First-principles data

Formula & System & Method & Remark & Result \\
\hline
amorphous SiO2 surface with 1.4 free OH/nm² & etch step (*O)3Si(OH) + HF(g) → (*O)2SiF(OH) + *OH (HF breaking the Si-O back bond, with a neighbouring group of the surface as the proton's relay), Si site with initial Si-O bond lengths of 1.62, 1.63, 1.65 and 1.66 Å, cleavage of the 1.63 Å bond, 1.45 nm² surface cell & RPBE//r2SCAN+rVV10 & r2SCAN+rVV10 missed its lab check on barriers; one patch of a glass that a learned potential made; one site of one small amorphous model; other bonds change too; the surface is metastable, as it has a lower form & intrinsic activation barrier (referenced to the adsorbed reactants) 1.62 eV; TS energy relative to isolated reactants 1.56 eV; reverse barrier 2.30 eV \\
otherwise H-covered Si(001)-2×1 with unrebonded SB steps & reaction SiHCl3(g) → SiHCl2* + Cl* (dissociative adsorption) at two neighbouring atoms of a step's edge (bare Si and bare Si), 4.73 nm² cell & RPBE//r2SCAN+rVV10 & r2SCAN+rVV10 missed its lab check on barriers; a higher saddle may lie on the way; a spin crossing wasn't calculated & transition-state energy relative to the adsorbed state 0.76 eV; E_TS relative to separated reactants 1.08 eV; reverse barrier 2.37 eV; energetic span δE, max(E_j − E_i) with state j after state i 1.08 eV \\